Simulation summary

Formula, Space group, Theory, Result
WMo, P4/nmm, DFT (r2SCAN), number of electrons in occupied 5d states per W atom 4.9; band center ε_5d − EF of occupied W states -3.14 eV; number of electrons in occupied 4d states per Mo atom 5.2; band center ε_4d − EF of occupied Mo states -3.08 eV
CsCa2Br5, Immm, r2SCAN+rVV10, conduction-band effective mass 0.73 m0
Mg2Pd3Cu2, C2/m, DFT (r2SCAN), interband ε2 at 3 eV 8.0; interband ε2 at 5 eV 5.1
NaCoCrF6, P-31c, r2SCAN+U, mean Co spin magnetic moment including the spin polarization it induces 3 Bohr magnetons; mean Cr spin magnetic moment including the spin polarization it induces 3 Bohr magnetons
Ti3CTe, Cmcm, DFT (r2SCAN), real part of the dielectric function at 633 nm -0.19; Im(ε) at 633 nm 17
Mg8Pd2Ag, C2/m, DFT (r2SCAN), elastic stiffness constant C44 29.4 GPa; elastic stiffness constant C55 11.8 GPa; elastic stiffness constant C66 40.9 GPa; elastic stiffness constant C15 -12.5 GPa; elastic stiffness constant C25 11.1 GPa; elastic stiffness constant C35 -1.4 GPa
Cs3InS3, C2/m, r2SCAN + SOC, r²SCAN energy gap with spin-orbit interaction 2.95 eV
BaAu2Ge, I-4m2, DFT (r2SCAN), L* (CIELAB colour) 75; a* (CIELAB colour) -3; CIE 1976 b* coordinate 0.00; chroma C* 3
YVW2O8, P2/c, r2SCAN+U, elastic stiffness constant C11 293 GPa; elastic stiffness constant C12 101 GPa; elastic stiffness constant C13 165 GPa; elastic stiffness constant C22 226 GPa; elastic stiffness constant C23 155 GPa; elastic stiffness constant C33 260 GPa
Li2PuCl8, C2/m, r2SCAN+rVV10, conduction-band effective mass 21.00 m0
Fr2RbNbTe4, I-42m, r2SCAN+rVV10, conduction-band effective mass 0.93 m0
La2(C4O4)(SO4)2·4H2O, P21/c, r2SCAN+rVV10, elastic stiffness constant C46 -5.8 GPa